First-principles data

Calculations on a Zn atom (bonded to 4 O; 3.88 Å from the defect) at interstitial H (charge +1; as a hydroxyl; nearest metals Ga at 2.4 Å, Ga at 2.6 Å, Zn at 2.7 Å, Zn at 2.9 Å and In at 3.2 Å) in underdense amorphous InGaZnO4 of density 4.75 g/cm³ with LAK on r²SCAN geometries (remark: such values missed their lab check; a learned potential made the glass) yield a ⁶⁷Zn NQCC (C_Q) of 15.1 MHz.
Calculations on a Zn atom (with a share of the trapped electrons; neighbours O at 1.98, 2.02 and 2.09 Å; nearest metal In at 2.64 Å; 2.36 Å from the defect) at interstitial H (charge -1; as a hydroxyl; nearest metals Zn at 2.4 Å, Zn at 2.5 Å, In at 2.5 Å, In at 2.9 Å and In at 3.3 Å) in a-InGaZnO (In:Ga:Zn = 5:1:3) with HSE06 on r²SCAN geometries (remark: such values missed their lab check; a learned potential made the glass; it may ionize in a larger cell; metals trap two of the electrons, and in HSE06 such forms are almost never as stable as charge +1; includes a lasting rearrangement of the glass) yield a ⁶⁷Zn NQCC (C_Q) of -19.1 MHz and a quadrupolar asymmetry parameter η_Q of 0.20.